DFT results

When Pb$_3$SeTe$_2$ [P$\bar{3}$m1, no. 164] is calculated with DFT-PBEsol, the volume per atom is 31.6 Å^3/atom.
We ran DFT-PBEsol on tungsten molybdenum silicide (W$_2$MoSi$_6$) [C222, no. 21] and found that its lowest optical phonon frequency at Γ (imaginary shown as negative) is 156.4 cm-1.
We ran PBE+D3(BJ) on a sheet of SnCuO2 [P4mm] (1 layer) and found that its work function φ is 5.08 eV.
We ran SevenNet-l3i5+D3(BJ) (machine-learned potential) on a free-standing 2D crystal of HfSSe$_5$Sn$_2$ [Cm, no. 8] (1 monolayer) and found that its enthalpy of formation is -0.64 eV per atom.
We ran DFT-PBEsol on a neutral C vacancy in Si3C [P-4m2] (under +1.2% of biaxial strain in the (001) plane, 32-atom cell) and found that its DOS near E$_F$ (about ±0.4 eV) is 0.193 states/eV per atom.
When a thin film exposing the (110) face of disilicon dinitride oxide (about 14 Å thick, with antimony in place of the outermost nitrogen) is calculated with revPBE+D3, the ionization potential (IP) is 4.87 eV.
We ran DFT-r2SCAN on a neutral In-on-As antisite (site 2 of 2) in In5NP2As2 [Cm] (30-atom cell, from the pure elements) and found that its formation enthalpy is 2.17 eV.
We ran PBE+D3 on CN$_7$Si$_6$ [Pm, no. 6] (dopants on nearby sites) (remark: doubtful: it includes the strain energy of another functional's geometry) and found that its defect pairing energy (negative when pairing is favourable) is -0.054 eV.
When a Ga dopant on a Ge site in GeSiTi$_2$ [Pmmm, no. 47] (ε$_{biaxial}$ = -1.2%, strain plane (100) in the ordered-cell basis, doping level 1/8) is calculated with r2SCAN+D3(BJ), the substitution energy is 0.06 eV.
When lanthanum scandium germanide (La$_3$ScGe$_3$) [P$\bar{6}$m2, no. 187] is calculated with DFT-PBE, the lowest optical phonon frequency at Γ (imaginary shown as negative) is 63.70 cm-1.
We ran HSE06@PBE on a free-standing 2D crystal of Bi$_3$SbSe$_2$Te$_4$ [Pm, no. 6] (2-layer-thick film) and found that its theoretical minimum vertical band gap is 0.797 eV.
When a neutral Sb-on-P antisite defect in Al$_4$As$_2$PSb [Pmm2, no. 25] (32-site supercell, all Δμ = 0 relative to the elemental phases) is calculated with DFT-PBEsol, the formation enthalpy is 1.14 eV.
When the (100) surface of TaIrSi2 [Pmn21] (4.1 Å film) is calculated with DFT-PBE, the EA is 4.58 eV.
We ran DFT-PBE on the (010) facet of Sb$_2$SeTe$_2$ [Cm, no. 8] (8.4 Å thick) and found that its EA is 4.02 eV.
When a Bi dopant on a Se site (site 2 of 3) in Ga$_3$InSe$_3$Te [P3m1, no. 156] (Bi doping level: 8.33%) is calculated with DFT (LDA), the theoretical occupied-unoccupied gap is 0.000 eV.
We ran DFT-PBE on a neutral vacant Si site (next to 2 Ge and 2 Si) in GeSi$_3$ [C2/m, no. 12] (32-atom host supercell, Ge-rich regime) (remark: doubtful: it includes the strain energy of another functional's geometry) and found that its formation enthalpy is 3.00 eV.